Computed values

According to r2SCAN meta-GGA, the (0001) surface of hcp Y (P63/mmc) (remark: on (0001), at a higher saddle than the lowest, with the bond at 1.50 Å) has a transition-state energy for splitting N2 in r2SCAN of -2.338 eV.